YSb₃S₆ (P2₁/m, no. 11)
functional: HSE06+SOC
σ/τ (undoped, best-conducting axis, 900 K): 0.0012 ×10¹⁸ per Ω m s
second-largest principal value of intrinsic σ/τ at 900 K: 0.00062 ×10¹⁸ per Ω m s
σ3/τ (undoped, 900 K): 0.00025 ×10¹⁸ per Ω m s

hexagonal perovskite Ba₃MgSb₂O₉
functional: DFT-r2SCAN
computed bandgap: 3.80 eV

Zr6C3O2 (C2/m)
functional: DFT-r2SCAN
λ: 0.36
share of the total EPC constant due to the three lowest-frequency phonon branches: 11 %
critical temperature for superconductivity: 0.21 K
anisotropic superconducting transition temperature: 0.24 K
superconducting transition temperature from the McMillan formula: 0.25 K
Tc^AD: 0.25 K

Sn₂SeS (Pmn2₁, no. 31)
functional: r2SCAN+rVV10
average on-site harmonic force constant for tin: 78 N/m
average on-site harmonic force constant for selenium: 85 N/m
average on-site harmonic force constant for sulfur: 82 N/m

Ba3MgSi2O8 (P-3)
functional: DFT-r2SCAN
frequency of the most intense IR-active phonon: 862 cm-1
infrared intensity IIR of the strongest IR-active phonon: 1759 km/mol
total infrared absorption intensity: 9145 km/mol
maximum polar-mode LO frequency ωLO: 1044 cm-1

Ba₂La₂ZnW₂O₁₂ (R3̄, no. 148), n-type conduction
functional: HSE06+SOC
Seebeck coefficient at 300 K and a carrier concentration of 1e+18 cm⁻³: -741 uV/K
Seebeck coefficient at 300 K and a carrier concentration of 1e+19 cm⁻³: -543 uV/K
Seebeck coefficient at 300 K and a carrier concentration of 1e+20 cm⁻³: -344 uV/K
Seebeck coefficient at 300 K and a carrier concentration of 1e+21 cm⁻³: -146 uV/K

BaMgSi (Pnma), at 300 K
functional: DFT-r2SCAN
κph: 2.4 W/(m K)
monoisotopic lattice thermal conductivity: 2.4 W/(m K)
lattice thermal conductivity including grain-boundary scattering (100 nm grains): 1.7 W/(m K)
phonon thermal diffusivity: 1.7 mm²/s
constant-volume heat capacity: 1.40 MJ/(m³ K)
anharmonic phonon linewidth as a percentage of phonon frequency (weighted by heat capacity): 2.3

InF (P4/nmm), electrons
functional: HSE06+SOC
Seebeck coefficient at 900 K and a carrier concentration of 1e+18 cm⁻³: -23 uV/K
Seebeck coefficient at 900 K and a carrier concentration of 1e+19 cm⁻³: -23 uV/K
Seebeck coefficient at 900 K and a carrier concentration of 1e+20 cm⁻³: -24 uV/K
Seebeck coefficient at 900 K and a carrier concentration of 1e+21 cm⁻³: -28 uV/K

MgW2O6 (Pmn21)
functional: r2SCAN+U
highest phonon frequency ω_max: 869 cm-1
highest Γ-point LO phonon wavenumber: 869 cm-1
average phonon frequency: 369 cm-1
Debye temp. (from avg. phonon frequency): 709 K
largest phonon band gap: 73 cm-1
vibrational energy at 0 K: 68.7 meV per atom

B8 MgTe
functional: HSE06+SOC
intrinsic σ/τ at 600 K: 3.1e-05 ×10¹⁸ per Ω m s
intrinsic σ/τ at 900 K: 0.0033 ×10¹⁸ per Ω m s

Fr₂SrV₄O₁₂ (P4/mmm, no. 123)
functional: r2SCAN+U
atomic volume: 18.8 A^3/atom

Zn2Ge3O8 (P4332)
functional: DFT-r2SCAN
phonon free energy at 50 K: 76 meV per atom
phonon free energy at 100 K: 75 meV per atom
phonon free energy at 200 K: 68 meV per atom
phonon free energy at 298 K: 54 meV per atom
phonon free energy at 600 K: -21 meV per atom
phonon free energy at 1000 K: -176 meV per atom

BaCa2Te3 (P-3m1)
functional: r2SCAN+rVV10
phonon free energy at 50 K: 19 meV per atom
phonon free energy at 100 K: 13 meV per atom
phonon free energy at 200 K: -15 meV per atom
phonon free energy at 298 K: -55 meV per atom
phonon free energy at 600 K: -220 meV per atom
phonon free energy at 1000 K: -499 meV per atom

CaAgSb (Pnma, no. 62), T/K = 300
functional: DFT-r2SCAN
median mean free path of heat-carrying phonons: 8.4 nm
median group velocity of heat-carrying phonons: 1.7 km/s
thermal-conductivity-weighted median phonon lifetime: 4.8 ps

VO₂ (P1̄, no. 2)
functional: r2SCAN+U
energy above the convex hull: 51 meV per atom
calculated density: 4.11 g/cm3
experimental value: VO2 (P21/c): density = 4.65 g/cm³

MgAu₂F₈ (P2₁/c, no. 14), free holes
functional: HSE06+SOC
remark: The holes are so heavy that they may hop rather than move in bands, which the calculation assumes
Seebeck coefficient at 900 K and a carrier concentration of 1e+18 cm⁻³: 864 uV/K
Seebeck coefficient at 900 K and a carrier concentration of 1e+19 cm⁻³: 665 uV/K
Seebeck coefficient at 900 K and a carrier concentration of 1e+20 cm⁻³: 467 uV/K
Seebeck coefficient at 900 K and a carrier concentration of 1e+21 cm⁻³: 267 uV/K

WMoTe₄ (Cmm2, no. 35)
functional: r2SCAN+rVV10 and r2SCAN
dominant Raman mode frequency: 181 cm-1
% of total integrated Raman intensity in the dominant peak: 81
scattering efficiency of the strongest Raman line: 5600 ×10⁻⁹ per cm per sr
Raman scattering efficiency dS/dΩ summed over all modes: 6900 ×10⁻⁹ per cm per sr
average electronic dielectric constant: 14.33

Ag₂SnTeS₂ (Imm2, no. 44), free holes
functional: HSE06+SOC
(S²σ/τ)_max at T = 300 K subject to abs(S) ≥ 100 μV/K: 6.4 ×10¹⁰ W/(m K² s)

argyrodite Li₆O(PO₄)Cl, free holes
functional: r2SCAN+SOC
remark: The holes are so heavy that they may hop rather than move in bands, which the calculation assumes
Seebeck coefficient at 900 K and a carrier concentration of 1e+18 cm⁻³: 981 uV/K
Seebeck coefficient at 900 K and a carrier concentration of 1e+19 cm⁻³: 783 uV/K
Seebeck coefficient at 900 K and a carrier concentration of 1e+20 cm⁻³: 584 uV/K
Seebeck coefficient at 900 K and a carrier concentration of 1e+21 cm⁻³: 386 uV/K

hexagonal antiperovskite Ba3SbN (P63/mmc)
functional: HSE06+SOC
intrinsic σ/τ at 900 K: 0.0014 ×10¹⁸ per Ω m s

andradite (Ca₃Fe₂Si₃O₁₂)
functional: r2SCAN+U
average on-site harmonic force constant for calcium: 150 N/m
average on-site harmonic force constant for iron: 253 N/m
average on-site harmonic force constant for silicon: 673 N/m
average on-site harmonic force constant for oxygen: 275 N/m

ZrNiGe (Pnma, no. 62)
functional: HSE06+SOC
σaa/τ at zero doping and T = 300 K: 17 ×10¹⁸ per Ω m s
σaa/τ at zero doping and T = 600 K: 19 ×10¹⁸ per Ω m s
σaa/τ at zero doping and T = 900 K: 23 ×10¹⁸ per Ω m s
σb/τ (undoped, 300 K): 43 ×10¹⁸ per Ω m s
σb/τ (undoped, 600 K): 46 ×10¹⁸ per Ω m s
σb/τ (undoped, 900 K): 53 ×10¹⁸ per Ω m s

BaRh₂Ge₂ (I4/mmm, no. 139)
functional: HSE06+SOC
σaa/τ at zero doping and T = 300 K: 160 ×10¹⁸ per Ω m s
σaa/τ at zero doping and T = 600 K: 170 ×10¹⁸ per Ω m s
σaa/τ at zero doping and T = 900 K: 170 ×10¹⁸ per Ω m s
relaxation-time-normalized electrical conductivity of the undoped crystal parallel to the c axis at 300 K: 360 ×10¹⁸ per Ω m s
relaxation-time-normalized electrical conductivity of the undoped crystal parallel to the c axis at 600 K: 360 ×10¹⁸ per Ω m s
relaxation-time-normalized electrical conductivity of the undoped crystal parallel to the c axis at 900 K: 370 ×10¹⁸ per Ω m s

LiGaGe-type LiZnSb
functional: DFT-r2SCAN
highest phonon frequency ω_max: 281 cm-1
highest Γ-point LO phonon wavenumber: 266 cm-1
average phonon frequency: 151 cm-1
Debye temp. (from avg. phonon frequency): 290 K
largest phonon band gap: 0 cm-1
vibrational energy at 0 K: 28.1 meV per atom

Hf3Ir5B2 (P4/mbm)
functional: HSE06+SOC
undoped thermopower S at 300 K with relaxation time inversely proportional to the DOS: 1 uV/K
undoped thermopower S at 600 K with relaxation time inversely proportional to the DOS: 1 uV/K
undoped thermopower S at 900 K with relaxation time inversely proportional to the DOS: 0 uV/K

Sn3GeTe4 (R3m), holes
functional: HSE06+SOC
Seebeck coefficient at 600 K and a carrier concentration of 1e+18 cm⁻³: 183 uV/K
Seebeck coefficient at 600 K and a carrier concentration of 1e+19 cm⁻³: 225 uV/K
Seebeck coefficient at 600 K and a carrier concentration of 1e+20 cm⁻³: 162 uV/K
Seebeck coefficient at 600 K and a carrier concentration of 1e+21 cm⁻³: 62 uV/K

AuIrS2 (R-3m), at 600 K
functional: DFT-r2SCAN
κph: 16 W/(m K)
monoisotopic lattice thermal conductivity: 16 W/(m K)
lattice thermal conductivity including grain-boundary scattering (100 nm grains): 9.0 W/(m K)
phonon thermal diffusivity: 7.7 mm²/s
constant-volume heat capacity: 2.08 MJ/(m³ K)
anharmonic phonon linewidth as a percentage of phonon frequency (weighted by heat capacity): 1.1

ZnGe(PO₄)₂ (C2/m, no. 12), free holes
functional: HSE06+SOC
maximum S²σ/τ at 300 K: 5.8 ×10¹⁰ W/(m K² s)
maximum S²σ/τ at 600 K: 15 ×10¹⁰ W/(m K² s)
maximum S²σ/τ at 900 K: 22 ×10¹⁰ W/(m K² s)

SrTb2S4 (Pnma)
functional: DFT-r2SCAN
rms displacement u_rms of Sr along [100] at T = 298 K: 0.113 Å
√⟨u_b²⟩ of Sr at 298 K: 0.091 Å
root-mean-square displacement of strontium along the c axis at 298 K: 0.101 Å
rms displacement u_rms of Tb along [100] at T = 298 K: 0.093 Å
√⟨u_b²⟩ of Tb at 298 K: 0.079 Å
root-mean-square displacement of terbium along the c axis at 298 K: 0.086 Å

SrMgB₂O₅ (P2₁/c, no. 14)
functional: DFT-r2SCAN
E_form: -2.95 eV per atom

AgMg2InTe4 (I-42m)
functional: r2SCAN+rVV10
root-mean-square displacement of silver along the c axis at 298 K: 0.185 Å
u_rms of Ag perpendicular to c at 298 K: 0.177 Å
root-mean-square displacement of magnesium along the c axis at 298 K: 0.148 Å
u_rms of Mg perpendicular to c at 298 K: 0.146 Å
root-mean-square displacement of indium along the c axis at 298 K: 0.134 Å
u_rms of In perpendicular to c at 298 K: 0.136 Å

spinel Y2MgS4 (Fd-3m), electrons
functional: r2SCAN+SOC
Seebeck coefficient at 600 K and a carrier concentration of 1e+18 cm⁻³: -488 uV/K
Seebeck coefficient at 600 K and a carrier concentration of 1e+19 cm⁻³: -293 uV/K
Seebeck coefficient at 600 K and a carrier concentration of 1e+20 cm⁻³: -124 uV/K